Calculated properties

Task: estimate the r2SCAN meta-GGA result for interstitial H near the interface of ZrO2/SiO2 on Si(001) (1.7 Å into the amorphous SiO2 from interface 1, the upper (001) face of Si against SiO2, bonded to 1 O at charge +1, bonded to 1 Si at charge -1, Fermi level at the VBM of Si, against H2 molecules) (remark: one site in one model; not converged with the cell's size; its depth differs with its charge; not checked against measurements).
Answer: formation energy (q = -1) 1.45 eV

Q: What does optB88-vdW//r2SCAN+rVV10 give for the reaction [C4H9S]* + AlMe2(OiPr) → Me* + [C4H9S]AlMe(OiPr) (AlMe2(OiPr) = isopropoxodimethylaluminium) at a full inhibitor layer of butanethiol (bound by BuSH → C4H9S* + ½ H2; 6.1 per nm²), less one molecule per cell, on Cu(111) (clean surface) (1.48 nm² cell) (remark: not checked against measurements; an unconfirmed saddle)?
A: The ETS relative to the separated reactants is 0.04 eV and the activation barrier from the adsorbed state is 0.99 eV.

Task: estimate the r2SCAN meta-GGA result for hydrogen interstitial (H_i) in amorphous InGaZnO4 (charge -1, with H bonded to Zn at 1.75 Å, In at 2.10 Å, and 2.62 Å from the nearest O) (remark: a learned potential made the glass; this method's wavenumbers just missed their lab check).
Answer: largest harmonic wavenumber of the hydrogen vibrations 1212 cm-1 and QB(H) -0.49 e

Q: What does CCSD(T)//ωB97X-D3(BJ) give for the gas-phase dissociative electron attachment e⁻ + SeH → Se + H⁻ (remark: not checked against measurements)?
A: The thermochemical reaction threshold ΔE(0 K) is 2.44 eV.